Computed values

Li2Au (I4/mcm, No. 140)
functional: SCAN
computed bandgap energy: 0.00 eV

TiCoNi2Si8 (Cmmm)
functional: revPBE
computed bandgap energy: 0.00 eV

SnPbSeTe (R3m)
functional: DFT (LDA)
computed bandgap energy: 0.20 eV

HoOs2Pb2 (I4/mmm, No. 139)
functional: DFT-PBE
computed bandgap energy: 0.00 eV

Ni2NBr (P-4m2, No. 115)
functional: WC
computed bandgap energy: 0.00 eV

RbC8 (P6/mmm, No. 191), under biaxial strain of +1% in the (0001) plane
functional: DFT-PBEsol
computed bandgap energy: 0.00 eV
lab value: unstrained RbC8 (phase not stated): band gap = 0 eV (a metal, no gap)

CoPtPdMn (Pmmm), -2.4% uniaxial strain along [010]
functional: DFT (LDA)
computed bandgap energy: 0.00 eV

w-AlN
functional: hybrid DFT (HSE06)
computed bandgap energy: 5.41 eV
lab value: band gap = 6.23 eV (300 K)

ordered In0.75Ga0.25Te, freestanding sheet, fixed In3GaSe4 cell
functional: DFT (LDA)
computed bandgap energy: 0.71 eV

ordered Sc0.25Ga0.25Al0.5N (P-42m, No. 111)
functional: GW (G0W0@PBE)
computed bandgap energy: 4.19 eV

FeTaS2Te2 (P-6m2, No. 187)
functional: DFT-PBE
computed bandgap energy: 0.00 eV

Pb6SnS7 (R-3m, No. 166), at 4.5 gigapascals
functional: hybrid DFT (HSE06)
computed bandgap energy: 0.45 eV

ordered Ti0.5Zr0.5Se2 (P-3m1, No. 164), fixed HfZrSe4 cell
functional: revPBE
computed bandgap energy: 0.00 eV

Ba2Si (Fm-3m, No. 225)
functional: rSCAN
remark: doubtful: the gap is so narrow that the bands may be crossed or inverted
computed bandgap energy: 0.14 eV

NaLi2F3 (P2/m, No. 10)
functional: HSE06@PBE
computed bandgap energy: 9.85 eV

Ba3SnTi2O9 (P4/mmm, No. 123)
functional: WC
computed bandgap energy: 1.77 eV